DFT-r2SCAN gives IrRuNiNb in #47 an electrons per atom (filled shells, Ir 5d) of 7.9 and a band centre from the Fermi level (filled shells, Ir 5d) of -3.58 eV.